Computed values

r2SCAN+rVV10 run on K3GdCl6 (P21/c, no. 14) finished: hole mass (normal to the ab plane) = 4.4 m_e, hole mass (along b) = 17 m_e, hole mass (along a) = 18 m_e
r2SCAN meta-GGA run on BaIn2F8 (C2/m) finished: hole mass (at 8° from [10−1]) = 4.2 m_e, hole mass (along b) = 16 m_e, hole mass (at 19° from [101]) = 26 m_e